We ran HSE on a vacancy of O next to a vacancy of Ti in tetragonal SrTiO3 (I4/mcm) (charge -1, spin 1/2, on the O site with 4 Sr and 2 Ti at a mean 2.49 Å, about C1 symmetry, nucleus: Sr with 12 O at 2.64 to 3.02 Å, 3.02 Å from the atom with the most spin) (remark: this charge is never the stable one; some of the distortion may be the host's own) and found that its C_Q(⁸⁷Sr) is 26.6 MHz, its η_Q is 0.36 and its net unpaired spin inside the atomic Voronoi polyhedron is 0.000 electrons.